{"compound": "Co2C", "space_group": "Pnnm", "system": "(001) surface, 7.1 Å film", "method": "DFT-PBE", "E_vac − EF [eV]": 5.14}
{"compound": "Fe3PtNi2 intermetallic", "space_group": "C2/m", "system": "(100) surface plane, film thickness 11.5 Å", "method": "DFT-PBEsol", "E_vac − EF [eV]": 4.31}
{"compound": "AuCu2 intermetallic", "space_group": "P-3m1", "system": "(11-20) surface plane, film thickness 7.0 Å", "method": "DFT-PBE", "E_vac − EF [eV]": 4.62}
{"compound": "cubic ScB12", "system": "(001) surface plane, film thickness 11.1 Å", "method": "DFT-PBEsol", "E_vac − EF [eV]": 5.45}
{"compound": "Nb3Ga2", "space_group": "P4/mbm", "system": "(100) surface, 10.4 Å film", "method": "DFT-PBEsol", "E_vac − EF [eV]": 4.31}
{"compound": "W2Mo intermetallic", "space_group": "C2/m", "system": "(100) surface plane, film thickness 4.8 Å", "method": "DFT-PBE", "E_vac − EF [eV]": 4.12}
{"compound": "Ni3Al4 intermetallic", "space_group": "C2/m", "system": "(001) surface plane, film thickness 9.1 Å", "method": "DFT-PBE", "E_vac − EF [eV]": 4.44}
{"compound": "ThCo2As2 (thorium cobalt arsenide)", "system": "thin (100)-oriented layer, approximately 8 Å thick, indexed in the ordered unit cell, with Ni on the outermost Co sites", "method": "DFT (r2SCAN)", "remark": "doubtful", "E_vac − EF [eV]": 4.05}